First-principles data

1. CuAuO(SeO3) (space group P-1): r²SCAN+rVV10 theoretical band gap E_g 0.80 eV
2. Ir2Si3Te3 (space group R-3, #148): HSE06 hybrid DFT theoretical band gap E_g 1.47 eV
3. lanthanum hafnium niobium oxide (LaHfNbO5) (space group P21, #4): r2SCAN meta-GGA theoretical band gap E_g 1.75 eV
4. MoTiO4F2 (space group P21/m, #11): HSE06 hybrid DFT theoretical band gap E_g 3.88 eV
5. hafnium titanium oxide (HfTi3O5) (space group C2/m, #12): r²SCAN+U theoretical band gap E_g 0.00 eV
6. strontium oxide (Sr5O3) (space group P-3, #147): r2SCAN meta-GGA theoretical band gap E_g 0.00 eV
7. zirconium platinum antimonide (Zr3Pt4Sb4) (space group P-43m, #215): HSE06 with spin-orbit coupling theoretical band gap E_g 1.46 eV
8. cobalt nickel palladium nitride (Co10Ni2Pd4N3) (space group I4/mmm, #139): r2SCAN meta-GGA theoretical band gap E_g 0.00 eV
9. Ti-Ir-Cu compound TiIrCu2 (space group P4/nmm, #129): r2SCAN meta-GGA theoretical band gap E_g 0.00 eV
10. magnesium zirconium tungsten nitride (MgZrWN4) (space group P-1, #2), NM calculation: r2SCAN meta-GGA theoretical band gap E_g 1.92 eV
11. tin molybdenum oxide (SnMo2O7) (space group P21/c, #14): r²SCAN+rVV10 theoretical band gap E_g 0.00 eV
12. Ta-Rh-Zn compound Ta2RhZn (space group C2/m, #12): r2SCAN meta-GGA theoretical band gap E_g 0.00 eV